crystal	symmetry	theory	computed band gap with SOC [eV]
tetragonal Sc₄SiTe₃	I4/mmm, no. 139	HSE06	0.00